First-principles data

Q: What does LDA give for Hg2ZnS2Se (space group I4mm, no. 107)?
A: The calculated band gap is 0.00 eV.

Task: estimate the HSE06+D3(BJ) result for TaSe2 (space group R-3m) (+2.4% uniaxial strain along [1-100], other dimensions held).
Answer: calculated band gap 0.00 eV
As measured, unstrained TaSe2 (phase not stated) has a band gap of 0 eV (a metal, no gap).

Q: What does LDA give for CBrN (space group R3m, no. 160)?
A: The calculated band gap is 4.78 eV.

Task: estimate the PBEsol result for Ti2Pt3Ni3 (space group Pmmm) (+1% uniaxial strain along [010], other dimensions held).
Answer: calculated band gap 0.00 eV